{"formula": "reaction Ni(EtCp)2(g) + 14 NH3(g) → Ni(s) + 14 HCN(g) + 23 H2(g)", "xc": "ωB97M(2) with measured sublimation enthalpies", "remark": "the same calculation in ωB97M-V missed its lab check", "ΔH_rxn(298 K) [eV]": 25.09}
{"formula": "amorphous InGaZnO_x (In/Ga/Zn molar ratio 3/1/1)", "case": "In atom (bonded to 5 O; to 6 O without the defect; 2.41 Å from the defect) at an O vacancy holding one H (charge +1; as H on metal; the missing O was bonded to 3 In and 1 Zn; nearest metals In at 2.1 Å, In at 2.2 Å, Zn at 2.2 Å, In at 2.4 Å and Ga at 2.9 Å)", "xc": "HSE06 on r²SCAN geometries", "remark": "such values missed their lab check, which had only other elements; a learned potential made the glass", "C_Q(¹¹⁵In) [MHz]": -236}
{"formula": "Si0.5Ge0.5(100) slab with one Si-bound OH and one Ge-bound H per dimer, alternating between the two sides of the row", "case": "surface O atom (bonded to Si, and to Zn of the adsorbate; level with the adsorbate-free surface's top heavy atom) beside the adsorbed product of the step O-H* + ZnEt2 → O-ZnEt* + C2H6, coverage 0.82 per nm²", "xc": "r²SCAN+rVV10", "remark": "one random arrangement of the alloy; the product may have lower forms", "bond length d(O-Si) [Å]": 1.62, "surface–adsorbate O–Zn bond length [Å]": 1.78}
{"formula": "Ge dangling bond (backed by two Si and one Ge) with added NH2 near the interface of SiO2 on relaxed Si0.5Ge0.5(001)", "case": "0.9 Å into the Si0.5Ge0.5 from interface 1", "xc": "HSE06", "remark": "one site in one model; one charge is only metastable; a lower structure may be missing; the passivant also bonds to other atoms; its rebonding leaves an atom further out short of a bond; this method missed its lab check", "(+2/+1) charge transition level above the VBM of Si0.5Ge0.5 [eV]": -0.24, "(+1/0) charge transition level above the VBM of Si0.5Ge0.5 [eV]": -0.09}
{"formula": "thermal ALD of Ru on Ru(0001) from Ru(cod)(CO)3, then O2, then CH3OH", "case": "doses: 10 Pa for 2 s then 100 Pa for 10 s then 100 Pa for 10 s, with 5 s purges, cod: 1,5-cyclooctadiene", "xc": "a mean-field microkinetic model on r²SCAN+rVV10//rev-vdW-DF2 (worse than guessing on published processes)", "remark": "this model missed its lab check; the model has no sink for the precursor's carbon, so any that stays limits growth; no growth of Ru, with solid C favoured; that may be false, as this functional puts deposition too far uphill; a gap in growth may be false, as a full layer can jam in the model; the cycles swing, perhaps falsely, and their mean is taken", "net Ru loading per cycle at T = 300 °C [atoms/nm²]": 0.019}
{"formula": "zinc-blende GaAs", "sg": "F-43m", "case": "W_i defect, net spin 3 μB at charge +3 and 2 μB at charge +2", "xc": "DD-r²SCAN", "remark": "such values missed their lab check", "structural relaxation energy of the q = +3 state from the atomic positions of the q = +2 state [eV]": 0.15, "Huang–Rhys factor in charge state +3, starting from the geometry of charge state +2": 10, "effective vibrational quantum ħΩ at charge +3 along the generalized coordinate Q between charge states +3 and +2 [meV]": 14, "structural relaxation energy of the q = +2 state from the atomic positions of the q = +3 state [eV]": 0.16, "Huang–Rhys factor in charge state +2, starting from the geometry of charge state +3": 9.6, "effective vibrational quantum ħΩ at charge +2 along the generalized coordinate Q between charge states +3 and +2 [meV]": 16}
{"formula": "a-InZnO (In:Zn = 1:2)", "case": "O atom (bonded to 1 In and 3 Zn; 2.58 Å from the defect) at interstitial H (charge -1; as H on metal; nearest metals Zn at 1.7 Å, Zn at 2.0 Å, In at 2.0 Å, In at 2.8 Å and Zn at 3.3 Å)", "xc": "r²SCAN", "remark": "not checked against measurements; a learned potential made the glass; it may ionize in a larger cell; usually not the lowest form at this charge; without the cell's charged background, about 0.2 eV higher per unit of positive charge; with the core hole its sign may differ", "initial-state O 1s core-level shift (CLS) from the mean O binding energy in the defect-free film [eV]": 0.06, "O 1s binding energy shift without final-state effects, relative to the same atom in the absence of the defect [eV]": -0.41}
{"formula": "hexagonal GaN", "case": "Be_Ga–V_Ga center, net spin 2 μB at charge -2 and 1 μB at charge -3", "xc": "DD-r²SCAN", "remark": "the pair isn't bound at some charges; such values missed their lab check", "vertical emission energy for recombination of a conduction band electron with the defect in charge state -2 [eV]": 0.58, "vertical electron photoionization energy of the defect in charge state -3 [eV]": 1.84, "vertical emission energy for radiative capture of a hole by the defect in charge state -3 [eV]": 1.85, "vertical photoionisation energy for hole release from charge state -2 [eV]": 3.12}
{"formula": "HfZrO4", "sg": "Pc", "case": "vacancy of O next to a vacancy of O, on the O site with 2 Hf + 2 Zr neighbours at a mean 2.19 Å and the O site with 2 Hf + 2 Zr neighbours at a mean 2.19 Å, net spin 0 μB at charge 0 and 1 μB at charge -1, in a metastable form at charge 0", "xc": "DD-r²SCAN", "remark": "one charge is never the lowest (negative U); the host also self-traps holes; such values missed their lab check", "vertical emission energy for radiative capture of a hole by the defect in charge state -1 [eV]": 4.58, "vertical photoionisation energy for hole release from charge state 0 [eV]": 6.03}
{"formula": "non-crystalline HfO2 carrying 6.7 OH per nm² of surface", "case": "I atom (bonded to Ti; accepting 2 H bonds from O; one of 3 alike) of intact adsorbed TiI4, coverage 0.84 per nm²", "xc": "HSE06 ΔSCF on r²SCAN+rVV10 geometries", "remark": "its lab check passed, but had no case like this; one small patch, and a learned potential made the glass", "I 3d5/2 core-level binding energy (CLBE, from the surface's pre-adsorption vacuum level, aligned to one measured peak) [eV]": 623.63}
{"formula": "hydroxylated α-Al2O3(0001), with 15.3 bridging OH per nm²", "case": "band of the bend of CH bonded to two C (the 5th highest in wavenumber of 9 such; 2 modes per cell) at the reacting site after the step O-H* + SiPh(OMe)3 → O-SiPh(OMe)2* + MeOH, 1.4 nm² cell", "xc": "rev-vdW-DF2", "remark": "such values missed their lab check in r2SCAN+rVV10; the product may have lower forms", "intensity-weighted mean harmonic frequency [1/cm]": 968}
{"formula": "first intermediate in Hf–O bond rupture by aqueous HF2⁻ attack on a Hf(OH)3–OHf(OH)3 cluster representing HfO2", "case": "4 further explicit waters, etchant at 1 mol/L, a path on which the metal first binds the new group; at this point: with the bond whole and a new group other than water on the metal", "xc": "ωB97M-V/SMD//B3LYP-D4", "Hf-O Wiberg bond order (bond to the leaving group)": 0.50, "intrinsic atomic orbital (IAO) charge on the Hf center [e]": 1.78, "IAO-derived partial atomic charge on the O being displaced [e]": -0.82, "Hf-F WBO (newly formed bond)": 0.66}